| Formula | Functional | Remark | Carbon interstitial migration energy in the [001] direction [eV] | Carbon interstitial migration energy in the [35̄0] direction [eV] |
|---|---|---|---|---|
| C diffusion along the Σ17 (530)[001] symmetric tilt grain boundary in bcc Mo | r2SCAN | this method missed its lab check | 1.90 | 1.90 |